Task: estimate the optB86b-vdW result for Cs2LiAlAs2 in Pmma.
Answer: density ρ 3.95 g cm⁻³ and decomposition energy (negative if stable) 156 meV per atom

Task: estimate the DFT-HSE06 result for CaYCuHgO4 in P2/m.
Answer: calculated direct gap Eg^dir 2.92 eV, density ρ 5.84 g cm⁻³ and decomposition energy (negative if stable) 13 meV per atom

Task: estimate the DFT-r2SCAN result for Mn6Sn2B in P-62m.
Answer: density ρ 7.16 g cm⁻³, decomposition energy (negative if stable) 106 meV per atom, E_coh per atom 3.60 eV atom⁻¹ and D(EF) 0.43 per eV per atom

Q: What does RPBE give for the (20-1) surface of Ag3As2O7 in P21/c (slab: large) (remark: relaxed again to an a axis 14% longer than its try's)?
A: The adsorption energy of OH calculated with the RPBE functional is 1.80 eV, the adsorption energy of OOH calculated with the RPBE functional is 4.55 eV and the E_ads(OH) − E_ads(OOH) (RPBE) is -2.75 eV.

Q: What does DFT-HSE06 give for InAlO3 in P63/mmc?
A: The calculated direct gap Eg^dir is 4.44 eV, the calculated SOC-corrected band gap is 4.11 eV, the density ρ is 5.83 g cm⁻³ and the decomposition energy (negative if stable) is 36 meV per atom.

Q: What does r2SCAN+rVV10 give for the (010) surface of Hg2ZnTe3 in Cc (remark: about 0.3 eV less on a face of like energy)?
A: The χ (semilocal DFT) is 4.74 eV and the semilocal IP is 5.05 eV.

Task: estimate the DFT-HSE06 result for CaY3ZnInSe8 in R3m.
Answer: calculated electronic band gap 0.8 eV

Q: What does DFT-r2SCAN give for Ni5Fe4S4 in I4/m?
A: The ΔHf is -0.3 eV atom⁻¹.

Q: What does r2SCAN+rVV10, against HSE06's band edges give for interstitial H in orthorhombic Sb2Se3 in Pnma?
A: The donor level below the CBM is 0.48 eV, the acceptor ionisation energy (EA − EV) is 0.93 eV, the depth of the deepest CTL from the closest band edge is 0.48 eV and the defect formation energy of interstitial hydrogen in the +1 charge state for EF at the top of the valence band is 0.37 eV.

Task: estimate the DFT-r2SCAN result for the (001) surface of SrCu2Al2 in I4/mmm.
Answer: surface energy 1.1 J/m^2

Task: estimate the r2SCAN+U result for Rb3Li2GaMo4O16 in I-42d.
Answer: calculated electronic band gap 4.6 eV

Task: estimate the r2SCAN+rVV10 result for In4SbAs3 in Pmn21.
Answer: atomic volume 30 Å3/atom

Q: What does DFT-r2SCAN give for CaCu5V2O12 in P2 (remark: the magnetic order is undecided)?
A: The magnetic moment is 0.0 μ_B/atom.

Task: estimate the DFT-HSE06 result for CaSnO3 in Pnma.
Answer: calculated direct gap Eg^dir 4.33 eV, density ρ 5.57 g cm⁻³ and decomposition energy (negative if stable) -9 meV per atom
Experiment gives it a density of 5.572 g/cm³ (perovskite type, X-ray cell volume).

Task: estimate the derived from a search for surface states (r2SCAN) result for CdGeN2 in I-42d (remark: may differ on a face or cut of like energy).
Answer: bulk bandgap retention at the surface with a semilocal functional 87 %

Q: What does r2SCAN+rVV10 give for the (001) surface of Ga3Te2Se in Cmcm?
A: The VBM depth below vacuum is 5.3 eV.